{"compound": "rhombohedral barium titanate", "system": "H at an interstitial site (H_{i})", "method": "DFT-r2SCAN", "remark": "this charge state isn't settled", "distance from the H atom to its nearest neighbour, O (charge 0) [Å]": 0.97}
{"compound": "rutile (titanium dioxide)", "system": "H at an interstitial site (H_{i})", "method": "DFT-r2SCAN", "distance from the H atom to its nearest neighbour, O (charge +1) [Å]": 0.98, "distance from the H atom to its nearest neighbour, O (charge 0) [Å]": 0.98}